{"formula": "tetragonal FeMnSr2As2F2", "sg": "P42/nmc, no. 137", "xc": "r2SCAN", "volumetric mass density [g/cc]": 5.22, "cohesive energy (E_coh) [eV per atom]": 4.47, "DOS at the Fermi level [per eV per atom]": 0.205}
{"formula": "CrSCl", "sg": "P1", "xc": "PBE", "volume [A^3/atom]": 20.5}
{"formula": "GdPd2S", "sg": "Cmcm", "xc": "r2SCAN", "magnetization M [Bohr magnetons per atom]": 0.00}
{"formula": "Mn2P3", "sg": "Pcca", "case": "no spin", "xc": "r2SCAN", "volume [A^3/atom]": 12.3}
{"formula": "RbY2H7", "sg": "P-3m1", "xc": "PBE", "volumetric mass density [g/cc]": 3.86, "cohesive energy (E_coh) [eV per atom]": 2.89}
{"formula": "cubic TiMnSr2O6", "sg": "Fm-3m, no. 225", "xc": "r2SCAN+U", "magnetization M [Bohr magnetons per atom]": 0.00}
{"formula": "orthorhombic AlLiSiO4", "sg": "Pna21, no. 33", "measured": "AlLiSiO4 (low eucryptite, trigonal): density 2.67 g/cm³ (293 K)", "xc": "r2SCAN", "volumetric mass density [g/cc]": 1.95, "decomposition energy ΔEd (compound minus competing phases) [meV per atom]": 48, "cohesive energy (E_coh) [eV per atom]": 6.02}
{"formula": "tetragonal Cs2Se", "sg": "P4/mmm, no. 123", "xc": "HSE06", "computed minimum vertical gap between the valence and conduction bands [eV]": 1.51}
{"formula": "Ta3O7F", "sg": "Cmm2", "xc": "the Bethe-Salpeter equation (on r2SCAN's bands)", "S1 exciton binding energy (BSE) [eV]": 0.234, "energy of the first non-dark singlet exciton relative to the lowest singlet [meV]": 234, "exciton singlet–triplet splitting [meV]": 1.1}
{"formula": "tetragonal ReLaBa2O6", "sg": "I4/m, no. 87", "xc": "HSE06", "volume [A^3/atom]": 15.7}
{"formula": "rhombohedral BiLaBr6", "sg": "R3, no. 146", "xc": "PBE", "computed Eg [eV]": 3.63}
{"formula": "tetragonal Sn2AuCs2", "sg": "I-4, no. 82", "xc": "r2SCAN", "computed Eg [eV]": 0.92}
{"formula": "tetragonal Ba2AgNaO4", "sg": "P4/mmm, no. 123", "xc": "r2SCAN", "volumetric mass density [g/cc]": 5.82, "decomposition energy ΔEd (compound minus competing phases) [meV per atom]": -31, "cohesive energy (E_coh) [eV per atom]": 4.29}
{"formula": "monoclinic W9O25Cl4", "sg": "Pc, no. 7", "xc": "r2SCAN", "magnetization M [Bohr magnetons per atom]": 0.00}
{"formula": "orthorhombic Li2B2O5", "sg": "Cmcm, no. 63", "xc": "PBE", "volumetric mass density [g/cc]": 2.09, "decomposition energy ΔEd (compound minus competing phases) [meV per atom]": 139, "cohesive energy (E_coh) [eV per atom]": 5.46}
{"formula": "rock-salt ScSe", "xc": "PBE", "magnetization M [Bohr magnetons per atom]": 0.00}